Calculated properties

V2FeS4 in C2/m by hybrid DFT (HSE06) -> largest single-site spin moment (m_max) 3.410 μB
Ni3Sn2Sb in #63, (1 0 0) slab, 11.8 Å thick film by DFT-PBEsol -> vacuum work function 4.58 eV
Ga2Al2B3P7 in #8, neutral Ga-on-Al antisite (GaAl) (site 1 of 2), cell size N_atoms = 42 by DFT (r2SCAN) -> avg. 1NN radial relaxation around the defect (+ outward, − inward) -0.004 angstrom, max. displacement of host atoms 0.006 angstrom
CuAsO2 in #2 by r²SCAN+D3(BJ) -> G_H 19.77 GPa, E_VRH 51.05 GPa, ν_VRH 0.291
Fe2Sb3 in #167 by DFT-PBEsol (remark: without LO-TO splitting) -> highest-frequency Γ mode without LO–TO splitting 278 cm⁻¹
Ca3Au9Sn2 in C2/m, Sc substituting for Ca (18-fold site), 1 in 6 by MACE-MPA-0 (machine-learned potential) -> substitution energy E_sub -0.09 eV
Mn2FeAl3 in P4/mmm by SevenNet-0 (machine-learned potential) -> average volume per atom 12.3 Å^3/atom
Mg2LaNbN4 in #31, Pr atom occupying a La lattice site (PrLa), substituted fraction x = 1/4 by DFT (r2SCAN) -> substitution energy E_sub -0.27 eV
HfCuSn in #129, Zr atom occupying a Hf lattice site (ZrHf), substituted fraction x = 1/8 by vdW-DF3-opt2 -> electronic DOS in a window of about ±0.4 eV centered on the Fermi energy 0.427 states/eV per atom
ScPdCuNi3 in R3m by MS2 -> electronic DOS in a window of about ±0.4 eV centered on the Fermi energy 1.033 states/eV per atom
Ba6S5Te in #12, P atom occupying a Te lattice site (PTe), substituted fraction x = 1/4 by DFT-PBEsol -> total spin magnetic moment of the cell 1 μB, largest single-site spin moment (m_max) 0.649 μB
Na4OI2 in I4/mmm, Te substituting for I, 1 in 10 by HSEsol -> calculated maximum bandgap in the neighbourhood of the Fermi energy 3.179 eV, calculated occupied-unoccupied gap 0.000 eV, total spin magnetic moment of the cell 1 μB, largest single-site spin moment (m_max) 0.347 μB
Ta2RuNiSn2 in #122 by MACE-MPA-0 (machine-learned potential) -> G_H 56.48 GPa, E_VRH 153.8 GPa, elastic modulus C11 276.0 GPa, elastic modulus C12 145.3 GPa, elastic modulus C13 136.3 GPa, elastic modulus C33 272.5 GPa
CoNiAs in F-43m, (110) surface, 5.7 Å film by DFT-PBEsol -> vacuum work function 4.65 eV
Zr3PtPd2Al3 in #157, Au atom occupying a Pd lattice site (AuPd), substituted fraction x = 1/6 by hybrid DFT (HSE06) -> electronic DOS in a window of about ±0.4 eV centered on the Fermi energy 0.444 states/eV per atom
CaInB2O6 in #148, Si atom occupying a B lattice site (SiB), substituted fraction x = 1/8 by DFT-PBEsol -> electronic DOS in a window of about ±0.4 eV centered on the Fermi energy 0.455 states/eV per atom